{"formula": "trigonal Ba₃Lu₂MoO₉", "sg": "P3̄m1, trigonal", "xc": "r2SCAN meta-GGA", "electron mass (in the ab plane) [m_e]": 1.2, "electron mass (along c) [m_e]": 2.0}
{"formula": "trigonal K₃BiTa₂O₉", "sg": "P3̄m1, trigonal", "xc": "r2SCAN meta-GGA", "electron mass (in the ab plane) [m_e]": 0.49, "electron mass (along c) [m_e]": 0.51}